Calculations on Ni4GeSi3 (Pm) with DFT (r2SCAN) yield a mean atomic volume of 12.2 Å³ per atom.
Calculations on Hg2SnSe4 (I-4) with r2SCAN+rVV10 yield a VB1–VB2 splitting of 0.00 eV.
With r2SCAN+rVV10, we obtain for CH₆CaCl₃N₃ (Pnma) an energy above hull (E_hull) of 27 meV atom⁻¹, a crystal binding energy relative to isolated atoms of 3.98 eV atom⁻¹ and a ρ of 1.54 g/cm³.
With DFT (r2SCAN), we obtain for Co₃RhGa₄ intermetallic (Pmmm) a net magnetic moment μ of 0.00 μB per atom.
With DFT (r2SCAN), we obtain for the europium nickel antimonide EuNi₂Sb₂ (I4/mmm) a Ni–Sb nearest-neighbor distance of 2.50 angstrom and a Eu–Sb nearest-neighbor distance of 3.43 angstrom.
Calculations on FePt₆Ag intermetallic (P4/mmm) with DFT (r2SCAN) yield a magnetic moment at the Fe site of 3.56 Bohr magnetons.
With hybrid DFT (HSE06), we obtain for NaLiLa2Ti4O12 (P1) a calculated E_g of 3.85 eV.
With DFT (r2SCAN), we obtain for the thallium protactinium titanium oxide TlPaTiO₅ (C2/c) a ρ of 6.75 g/cm³.
With r2SCAN+rVV10, we obtain for ordered Mg₀.₅Cd₀.₅Se (Pmn2₁) an electric field gradient V_zz at Mg of 1.00 ×10²¹ V/m², a η_Q(Mg) of 0.01, a size of the Mg NMR quadrupolar coupling C_Q of 4.81 MHz, a position of the highest-frequency peak in the magnesium NQR spectrum of 1.44 MHz, an electric field gradient V_zz at Cd of 7.91 ×10²¹ V/m² and a η_Q(Cd) of 0.96.
Calculations on the lithium protactinium plutonium selenide Li₃Pa₂PuSe₆ (C2/m) with DFT (r2SCAN) yield a density of states effective mass for electrons of 4.8 mₑ, an effective density of states at the conduction band edge at 300 K of 2.6e+20 per cm³, a separation between the lowest conduction band and the next one of the same spin of 0.00 eV, an effective mass (holes) of 3.2 mₑ, an effective hole mass for density of states calculations of 6.1 mₑ and a hole effective density of states (Nv) at 300 K of 3.8e+20 per cm³.
With DFT (r2SCAN), we obtain for ZrTaCo₂Ir₂Zn₂ (P4̄m2) a net magnetic moment μ of 0.00 μB per atom.
With DFT (r2SCAN), we obtain for LaMgAuZn intermetallic (F4̄3m) a calculated E_g of 0.00 eV.